Simulation summary

1. free-standing (011) slab of monoclinic (P21/c) HfO2 with 5 cation layers, bare: LDA on r2SCAN+rVV10 geometries (remark: not checked against measurements) surface energy (mean of both faces) 2.0 J/m², energy relative to the bulk monoclinic (P21/c) phase 947.8 meV per cation, magnitude of the difference between its faces' vacuum levels 0.55 eV
2. free-standing (010) slab of antipolar orthorhombic (Pbca) ZrO2 with 6 cation layers, indexed on a 10.1 × 5.3 × 5.1 Å cell, at -1.5% biaxial strain, bare: LDA on r2SCAN+rVV10 geometries (remark: not checked against measurements) surface energy (mean of both faces, relative to the equally strained crystal) 2.0 J/m², energy relative to the bulk monoclinic (P21/c) phase without strain 526.7 meV per cation, energy of the equally strained crystal that it was cut from relative to the bulk monoclinic (P21/c) phase without strain 21.7 meV per cation, magnitude of the difference between its faces' vacuum levels 0.00 eV
3. cubic AlRu (space group No. 221), crystal surface cut parallel to the (3 3 -1) plane, unreconstructed, vicinal to (110), lowest-energy edge termination in PBEsol at midway chemical potentials, whose least coordinated atom is Al with 7 neighbours, with 0.5 more Al atoms per period than the crystal and its terraces would have: LDA on rescaled PBEsol geometries (remark: not checked against measurements) surface energy (chemical potentials midway between the pure elements' limits) 2.6 J/m²
4. a free-standing (101) film of 10 cation layers cut from tetragonal (P42/nmc) Hf0.5Zr0.5O2, indexed on a 3.6 × 3.6 × 5.2 Å cell, Hf and Zr in alternate planes, bare: one-shot HSE06 on r2SCAN+rVV10 orbitals and geometries (remark: not checked against measurements) surface energy (mean of both faces) 1.2 J/m², energy relative to the bulk monoclinic (P21/c) phase 291.0 meV per cation, energy of the crystal that it was cut from relative to the bulk monoclinic (P21/c) phase 125.9 meV per cation
5. a free-standing (001) film of 5 cation layers cut from θ (C2/m) Al2O3, indexed on a 11.8 × 2.9 × 5.6 Å cell, bare: one-shot HSE06 on r2SCAN+rVV10 orbitals and geometries (remark: not checked against measurements) surface energy (mean of both faces) 2.0 J/m², energy relative to the bulk α (corundum, R-3c) phase 466.4 meV per cation, energy of the crystal that it was cut from relative to the bulk α (corundum, R-3c) phase 45.1 meV per cation
6. brookite TiO2(001) (Pbca, free-standing slab, 6 cation layers), indexed on a 9.2 × 5.4 × 5.1 Å cell, with 2 NH3 taken up on each face per 50 Å² cell: one-shot HSE06 on r2SCAN+rVV10 orbitals and geometries (remark: not checked against measurements) surface energy (mean of both faces, relative to the crystal and free NH3 at 0 K) 0.5 J/m², energy change from the bare film (per NH3 taken up, negative if favorable) -0.755 eV